DFT results

vdW-DF2 gives NH2 on NH-covered TiN(111) (θ = 1 ML NH, next-layer N sites) (molecular adsorption, coverage 1.08 nm⁻²) (remark: not checked against measurements; an idealized termination; at best metastable, as a reacted form is lower in r2SCAN+rVV10; a bond of the surface opens) an adsorption energy (negative if bound) of -2.22 eV.
r2SCAN+rVV10 gives Pca2_1 ZrO2:Ge with 6.25% Ge on the cation sublattice and 3.12% uncompensated O vacancies on the O sublattice (stress-free, one Zr30Ge2O62 SQS, monodomain, 1 = long axis, 3 = polarization direction with fluorite as the nonpolar reference) (remark: not checked against measurements) a piezoelectric constant d31 of -4.1 pm/V, a piezoelectric constant d32 of -4.2 pm/V, a piezoelectric constant d15 of -6.6 pm/V and a piezoelectric constant d24 of 8.2 pm/V.
RPBE//rev-vdW-DF2 predicts that NH2 adsorbed on Ru(0001) precovered with 1.3 PhEt per nm² (1.59 nm² cell, PhEt: ethylbenzene) (remark: the same calculation in rev-vdW-DF2 missed its lab check on clean surfaces) has a formation energy (against NH3(g) and H2(g)) of -0.01 eV.
r²SCAN predicts that the S_Al substitutional defect at the (101) symmetric [010]-tilt grain boundary in θ-CuAl2 (most stable site, solute coverage of 1 atom per 0.92 nm²) (remark: a lower structure of the clean boundary exists) has a shortest S-Al distance from the solute of 2.33 Å, a shortest S-Cu distance from the solute of 2.70 Å, a Bader charge of the S solute of -1.58 e and a Voronoi volume of the S solute of 18.0 Å³.